Simulation summary

| Crystal | Symmetry | System | measured | Method | Remark | Computed bandgap [eV] |
|---|---|---|---|---|---|---|
| CsRbLi₂I₄ | Imm2 | ε_biax = -1% in the (100) plane | - | HSE06 | - | 4.56 |
| Zr2SnS2Se4 | P3m1 | +2.4% uniaxial strain along [11-20] | - | LDA | doubtful: the gap is so narrow that the bands may be crossed or inverted | 0.02 |
| Li4CuPBrCl | Imm2 | - | - | GW (G₀W₀@r2SCAN) | - | 2.18 |
| In₂Ga₂As₃Sb | Amm2 | lattice parameters set to In₂Ga₂P₃Sb values | - | MN15-L | - | 0.25 |
| MnNiPdSe₆ | P312 | - | - | MGGAC | not the ground state | 0.00 |
| GeSi₃ | P4̄m2 | pressure: 6 GPa | - | LDA | doubtful: the gap is so narrow that the bands may be crossed or inverted | 0.11 |
| MgAl₂TiO₆ | R3 | uniaxial strain ∥ [0001]: -2.4% | - | DD-RSH-CAM | - | 7.16 |
| Cd₂SnGeP₄ | I4̄ | ε_biax = +1.2% in the (100) plane | - | DD-RSH-CAM+SOC | - | 1.28 |
| K2SrMg2S4 | C2/m | - | - | PBEsol | - | 2.40 |
| KTl₂TaSe₄ | I4̄2m | - | - | HSE06 | - | 2.91 |
| AlGa₂NAs₂ | Imm2 | uniaxial strain ∥ [100]: +0.75% | - | WC | - | 0.00 |
| Pt₂PdGa | P4/mmm | - | - | AM05 | - | 0.00 |
| NaGaAs | C2/m | at 3 GPa | - | HSE12 | - | 1.07 |
| TiPdCu₂ | Pmmn | lattice parameters set to TiPdAu₂ values | - | HSE06 | - | 0.00 |
| BaTiO3 | C2221 | - | BaTiO3 (tetragonal perovskite): band gap = 3.2 eV (approximate value) | evGW0@r2SCAN | - | 4.08 |
| Ba₃SrGa₄Si₄ | P6̄m2 | uniaxial strain ∥ [0001]: -2.25% | - | HISS | - | 0.00 |
| CdGeN₂ (cadmium germanium nitride) | I4̄m2 | - | - | HISS | - | 1.40 |
| Nb₃N₂ | R3̄c | - | - | PBEsol | - | 0.00 |
| CdHfO₃ (cadmium hafnate) | R3̄ | - | - | DD-RSH-CAM | - | 5.84 |
| NaRa2O6Cl | Fm-3m | - | - | PBEsol | doubtful: two programs disagree under PBEsol | 0.78 |
| SrIn2O4 | P21/m | - | SrIn2O4 (tunnel structure, Pnma): band gap = 3.6 eV | HSE06 | - | 3.66 |
| HgGa₂S₂Se₂ | C2 | - | - | GW (G₀W₀@r2SCAN) | - | 2.38 |
| BeCdSeTe | Pmm2 | ε_biax = +1.5% in the (100) plane | - | HISS | - | 1.96 |
| Ru₃Sb₂ | P3̄m1 | - | - | PBEsol | - | 0.00 |